DFT results

Compound & System & Theory & Remark & Core-level Hf 4f7/2 binding-energy shift (relative to the substrate's own line) [eV] & Initial-state part of the Hf 4f7/2 shift (relative to the substrate's own line) [eV] & Final-state (screening) part of the Hf 4f7/2 shift (relative to the substrate's own line) [eV] \\
\hline
hydroxylated m-HfO2(-111) with terminal and bridging OH coverages of 2.3 and 2.3 nm⁻² & Hf atom (bonded to 4 Br, and to 2 O of the surface) of intact adsorbed HfBr4, surface coverage 0.76 nm⁻² & r²SCAN ΔSCF on r²SCAN+rVV10 geometries & its lab check passed, but had no case like this; at best metastable, as a reacted form is lower; a bond of the surface opens; less sure for a transition metal in a compound & 0.78 & 1.00 & -0.22 \\